Calculated properties

SrCaO2 (R-3m, no. 166) (at 4 GPa) was studied in rigid-ion Morse (force field), where its volume equals 15 A^3/atom.

Within DFT (PBEsol), Fe8Co5Ni3 (P2/m) (-0.8% biaxial strain in the (001) plane) is found to have a near-Fermi-level density of states (DOS, window half-width ≈ 0.4 eV) of 0.955 states/eV per atom, a spin polarisation near the Fermi level of -66.78 % and a maximum local spin moment of 2.744 μ_B.